GLLB-SC predicts that rutile-type CaBr2 (3 GPa) has a mean electron mass of 0.69 electron masses.
MACE-MPA-0 (machine-learned potential) predicts that RbCaHfNbO6 in F-43m has a volume of 13.8 Å³ per atom.
DFT-PBE predicts that antiperovskite Co3SnC in Pm-3m has a density of states within about 0.2 eV of the Fermi level of 0.768 states/eV per atom, a spin polarisation near the Fermi level of -23.11 % and a largest spin moment on one atom of 0.610 μB.
PBE+D3(BJ) predicts that MoSeTe in R3m has a lattice constant a of 3.391 Å, a lattice constant c of 19.69 Å, a density of 7.688 g/cm³ and a mean distance to the nearest neighbour of 2.594 Å.
DFT-PBE gives In3AlN4 in Pc a calculated smallest direct gap of 0.471 eV.
PET-OMAD-S (machine-learned potential) gives In3GaN3Sb in Pm (remark: without LO-TO splitting) a top optical phonon of 613 cm⁻¹.
DFT-PBE gives VMn in Pm-3m (biaxially strained by -2% in the (001) plane) a density of states at the Fermi level of 0.315 states/eV per atom, a mean Fermi velocity of 5.441 10⁵ m/s, an energy relative to the unstrained cell of 17.11 meV/atom and a mean in-plane stress, positive in tension of -11.51 GPa.
r²SCAN+D3(BJ) gives beta-GaSe in P63/mmc (-2.25% biaxial strain in the (0001) plane) an energy relative to the unstrained cell of 10.99 meV/atom and a mean in-plane stress, positive in tension of -3.133 GPa.
DFT-PBE predicts that YSc2AlN4 in P1 (remark: doubtful: it includes the strain energy of another functional's geometry) has an energy of formation of -1.54 eV per atom.
DFT-PBEsol predicts that RbAgCl2 in P-3m1 (remark: without LO-TO splitting) has a top optical phonon of 183 cm⁻¹.
optB88-vdW gives tetrataenite (NiFe) (remark: doubtful: it includes the strain energy of another functional's geometry) an energy of formation of -0.04 eV per atom.
GFN1-xTB (tight binding) gives BN in P-6m2 (+3% biaxial strain in the (0001) plane, other dimensions held) a lowest optical phonon at the zone centre (negative if imaginary) of 13.16 cm⁻¹.
DFT-PBE gives RuFeSi4 in P4/mmm a volume of 13.9 Å³ per atom.
DFT-PBEsol gives CuCrO2 in C2/m a lattice constant a of 4.927 Å, a lattice constant b of 2.958 Å, a lattice constant c of 5.989 Å, a density of 5.812 g/cm³, a mean distance to the nearest neighbour of 1.882 Å and a β of the conventional cell of 105.0 °.
DFT-r2SCAN predicts that ZrO2 in Pca21 (biaxially strained by -0.5% in the (001) plane) has a hole mass (harmonic mean over directions) of 1.957 m_e, an energy relative to the unstrained cell of 0.782 meV/atom and a mean in-plane stress, positive in tension of -2.245 GPa.
PET-OMat-S (machine-learned potential) gives FeCoO2 in P4/mmm (biaxially strained by -0.75% in the (001) plane) (remark: not the ground state) an energy relative to the unstrained cell of 0.535 meV/atom and a mean in-plane stress, positive in tension of -1.141 GPa.